V_N near the Al0.25Ga0.75N/GaN(0001) interface, with the Al0.25Ga0.75N pseudomorphic, Al0.25Ga0.75N side of interface 1, which is the Ga-polar (0001) face of GaN, 1.0 Å in, 4 Ga nearest neighbours by HISS (remark: one site in one model; the same calculation in HSE06 missed its lab check) -> effective correlation energy U_eff at charge state +2 -0.06 eV, effective correlation energy U_eff at charge state +1 2.78 eV, effective correlation energy U_eff at charge state 0 0.05 eV
nitrogen substituting for oxygen in amorphous InGaZnO4 with a low density of 4.75 g/cm³, on a threefold-coordinated O site with In neighbors at 2.11, 2.14 and 2.26 Å in the pristine host by DD-PBE0 (remark: a learned potential made the glass; not checked against measurements, and a related check on crystals missed; a single hole may be bound too weakly; one site in one model) -> effective correlation energy U 0.63 eV
near-interfacial V_O in an amorphous HfO2/InGaZn4O7 bilayer, both layers amorphous, 4.0 Å from interface 2 in a-InGaZn4O7, coordinated by 1 Ga and 2 Zn by HSE (remark: one site in one model; includes a wider rearrangement of the stack; not converged with the cell's size; a lower structure may be missing; this method missed its lab check) -> effective correlation energy U_eff at charge state +1 -1.01 eV
near-interface V_O, monoclinic HfO2(001) on amorphous SiO2, 0.6 Å from interface 2 in a-SiO2, coordinated by 1 Hf and 1 Si by r²SCAN (remark: one site in one model; not converged with the cell's size; the same calculation in HSE06 missed its lab check) -> effective correlation energy U_eff at charge state +1 -0.77 eV